Simulation summary

We ran r²SCAN+rVV10 on lanthanum indium gallium telluride (La2InGaTe5) in Cmc2_1 and found that its per-atom electron population of the occupied La(5d) states is 1.9, its per-atom electron population of the occupied La(4f) states is 0.2, its La 4f-band center vs. E_F (occupied states) is -2.23 eV, its per-atom electron population of the occupied In(5s) states is 1.7, its In 5s-band center vs. E_F (occupied states) is -3.64 eV and its per-atom electron population of the occupied In(5p) states is 1.4.

When Ir-193 Moessbauer spectrometry of strontium iridium silicide (Sr2Ir2Si) in C2/c is calculated with r2SCAN meta-GGA, the Ir isomer shift δ (vs. Ir metal) is 1.28 mm/s.